First-principles data

* MgSc8C5 in C2/m: DFT (r2SCAN) density ρ 3.13 g cm⁻³, decomposition energy ΔE_d (compound minus competing phases) 26 meV per atom, cohesive energy E_c 5.69 eV/atom, DOS at E_F 0.39 per eV per atom